Compound & Space group & Case & Functional & Result \\
\hline
C$_{18}$H$_{14}$O$_{2}$Se$_{2}$ & P$\bar{1}$, #2 & +3% (001) biaxial strain & HSE06+D3 & volume per atom 11.3 Å^3/atom \\
AlRu$_{7}$ & Fm$\bar{3}$m, #225 & - & SOGGA & volume per atom 13.3 Å^3/atom \\
Mn$_{3}$FeAl$_{4}$ & P4/mmm, #123 & -4.5% strain applied along the [001] axis & PBEsol+SOC & net magnetization 0.77 μB/atom \\
GdAgO$_{2}$ & P6$_{3}$/mmc, #194 & - & r²SCANh & calculated E$_{g}$ 3.68 eV \\